derived from our DFT code (r²SCAN) and from the RPA on formation and cohesion (on r²SCAN's orbitals) predicts that Mg₃Pd (space group P6₃/mmc) has a discrepancy in energy of formation between the random-phase approximation and the exchange-correlation functional of 0.008 eV/atom. derived from our DFT code (r²SCAN) and from the RPA on formation and cohesion (on r²SCAN's orbitals) predicts that Ag₈Se (space group Cmmm) has a discrepancy in energy of formation between the random-phase approximation and the exchange-correlation functional of 0.01 eV/atom. derived from ABINIT (r²SCAN) and from the RPA on formation and cohesion (on r²SCAN's orbitals) predicts that AlPd₂Y (space group P6₃/mmc) has a discrepancy in energy of formation between the random-phase approximation and the exchange-correlation functional of 0.031 eV/atom. derived from our DFT code (r²SCAN) and from the RPA on formation and cohesion (on r²SCAN's orbitals) gives ordered Hf₀.₅Zr₀.₅O₂ (space group P2₁) a discrepancy in energy of formation between the random-phase approximation and the exchange-correlation functional of 0.033 eV/atom.